Simulation summary

| Crystal | Space group | Case | Functional | Remark | Isotropic ⁶⁹Ga hyperfine coupling a [MHz] | Axial ⁶⁹Ga hyperfine coupling b (A∥ = a + 2b) [MHz] |
|---|---|---|---|---|---|---|
| gallium(III) nitride | - | Ga vacancy adjacent to a H interstitial defect (V<sub>Ga</sub>–H<sub>i</sub>), charge +1, spin 3/2, about Cs symmetry, nucleus: Ga with 4 N at 1.93 to 1.94 Å, 1.94 Å from the atom with the most spin, mean of 2 alike, the higher in isotropic coupling's size of 2 such | DD-PBE0 on HSE06 geometries | a state with opposed spins is lower; the ground state is unsure; the isotropic part lacks core polarization | -34.6 | -0.45 |
| IGZO | P2/m | Ga vacancy adjacent to a H interstitial defect (V<sub>Ga</sub>–H<sub>i</sub>), Ga and Zn ordered in rows, charge -1, spin 1/2, about C1 symmetry, nucleus: Ga with 5 O at 1.89 to 2.15 Å, 3.86 Å from the atom with the most spin | r²SCAN on HSE06 geometries | this charge is never the stable one; the isotropic part lacks core polarization; in a test radical the isotropic part was over 25% off the all-electron value | -16.0 | 1.47 |
| beta-Ga2O3 | C2/m | Mg on Ga's site next to a vacancy of O, charge 0, spin 1/2, on the O site with 3 Ga at a mean 1.91 Å and the Ga site with 6 O at a mean 2.00 Å, about C1 symmetry, nucleus: Ga with 5 O at 1.91 to 1.98 Å, 3.52 Å from the atom with the most spin | PBEsol on HSE06 geometries | this charge is never the stable one; the isotropic part lacks core polarization | 121 | 6.78 |